Simulation summary

- monoclinic NaAuBaTeSe (P2, No. 3), -1.6% axial strain in the [010] direction: r²SCAN maximum distance from Na to its first-shell neighbors 3.359 Å, average lateral strain 0.642 %
- monoclinic RbNa2Sc3S6 (Cm, No. 8), with the lattice vectors of RbNa2Sc3Se6: r²SCAN (remark: doubtful: a control may not isolate what it is meant to, or may not be quite as described) softest optical mode frequency at q = 0 (negative if unstable) 67.28 cm-1
- monoclinic MoAl (Cm, No. 8), with the lattice vectors of VAl: r2SCAN+rVV10 density of states within about 0.2 eV of the Fermi energy 0.622 states/eV per atom
- La2NiAg (R3m): r2SCAN+rVV10 formation energy -0.13 eV/atom
- cubic Sr2LuFeO6 (Fm-3m, No. 225): vdW-DF2 (remark: not the ground state) softest optical mode frequency at q = 0 (negative if unstable) -134.9 cm-1
- tetragonal KLiZnSe2 (I-4m2, No. 119): MVS (remark: doubtful) harmonic mean of the directional hole effective masses 0.975 m0
- monoclinic Ta2NbRu6Pt3 (C2/m, No. 12): GGA-PBEsol volume 14.5 Å³ per atom
- Li3YSb2 (P-3m1): r²SCAN volumetric mass density 4.585 g/cc, average nearest-neighbor distance 2.814 Å, length of lattice vector a 4.533 Å, c 7.188 Å, average of the 10 shortest interatomic distances from the Sb site 3.008 Å
- rhombohedral ordered Mg0.4Zn0.6Se0.8Te0.2 (R3m, No. 160): SevenNet-l3i5 (machine-learned potential) (remark: without LO-TO splitting) highest-frequency Γ mode without LO–TO splitting 297 cm-1
- cubic HfTa2O7 (Pa-3, No. 205): PET-OMAD-S+D3(BJ) (machine-learned potential) polycrystalline longitudinal sound velocity 3.696 km s⁻¹, transverse elastic wave velocity in the polycrystal 2.083 km s⁻¹, Debye temperature from elastic constants 258.2 K
- monoclinic In3Se2S2 (C2/m, No. 12): r²SCAN volume 24.0 Å³ per atom
- cubic Rb3VSe4 (I-43m, No. 217): LDA theoretical band gap Eg 1.09 eV
- Pt7Ni (Fm-3m): GGA-PBEsol theoretical band gap Eg 0.00 eV
- orthorhombic BaPb3S4 (Cmmm, No. 65): WC theoretical band gap Eg 0.84 eV
- monoclinic ordered YHf0.25Zr0.75Sb (C2/m, No. 12): r2SCAN+rVV10 density of states within about 0.4 eV of the Fermi energy 0.882 states/eV per atom, ΔH_mix relative to YZrSb (I4/mmm) and YHfSb (I4/mmm) 0.086 meV atom⁻¹
- trigonal HfTi2C3 (P3m1, No. 156): r²SCAN density of states within about 0.4 eV of the Fermi energy 0.117 states/eV per atom